Calculated properties

[Ga(C2H3N3)(H2O)5]³⁺(aq), octahedral, singlet, ligand bound by 1 ring N, protonated at ring N; ligand, in any protonation state: 1,2,4-triazole by B3LYP-D4/C-PCM with 12 explicit outer waters -> avg. d(Ga–N_ring) 2.033 Å, mean Ga–O(water) bond distance 2.009 Å, number of H-bonds donated by the solute to the outer waters 11, total number of HBs accepted from the outer solvating waters 1